DFT results

3C-SiC, Pt dopant on a C site (PtC), net charge +2 e; r2SCAN + T-matrix (remark: not checked against measurements; the defect's scattering is probably a little low; a weak resonance can come from the cell's size); frequency of resonant phonon scattering 2.7 THz
gaseous RuCl3, name: ruthenium trichloride; binary-encounter-Bethe (BEB) theory on Hartree-Fock orbitals with an ωB97M-V threshold (remark: not checked against measurements; Hartree-Fock's electronic state may differ from DFT's); k_ion (Maxwellian electrons, kBT = 2 eV) 2.2e-16 m³/s; k_ion (Maxwellian electrons, kBT = 3 eV) 2.1e-15 m³/s; k_ion (Maxwellian electrons, kBT = 5 eV) 1.6e-14 m³/s; k_ion (Maxwellian electrons, kBT = 10 eV) 8.8e-14 m³/s